Computed values

r2SCAN predicts that cubic rocksalt (B1) AlN with zinc and tungsten substituting 12.5% and 4.17% of the cations, respectively (unstressed, disorder represented by a single Al$_{40}$Zn$_{6}$W$_{2}$N$_{48}$ quasirandom cell) (remark: not checked against measurements) has an a-axis length of 4.098 Å.